Simulation summary

* AuIn (P63/mmc): LDA (VWN) average DOS within approximately ±0.2 eV of the Fermi level 0.424 states/eV per atom, ⟨v_F⟩ 9.942 10⁵ m/s
* ErAlO3 (R-3c): DFT (PBEsol) magnetization M 0.6 μ_B/atom
* Li2Hg2PSb (R3m), -0.5% uniaxial strain along [1-100]: OFR2 average DOS within approximately ±0.2 eV of the Fermi level 0.081 states/eV per atom
* TiRu₅Al₄ intermetallic (P4/mmm, #123): PET-MAD-S 1.6 (machine-learned potential) (remark: without LO-TO splitting) ω_max(Γ) 361 1/cm
* In₄NP₃ (R3m, #160): DFT (PBEsol) (remark: doubtful: the average over energy may be far from the value at the Fermi level itself, and can even change the other way) average DOS within approximately ±0.2 eV of the Fermi level 0.065 states/eV per atom
* Lu₆SeS₁₂ (R-3, #148): r2SCAN+SOC (remark: doubtful) average DOS within approximately ±0.4 eV of the Fermi level 0.122 states/eV per atom
* Ag₂HgSiSe₄ (I-42m, #121), under +6.75% shear between [110] and [001]: DFT (PBEsol) (remark: without LO-TO splitting) ω_max(Γ) 397 1/cm
* ordered Mg₀.₅Zn₀.₅Se (R3m, #160): MGGAC average electron effective mass 0.20 m₀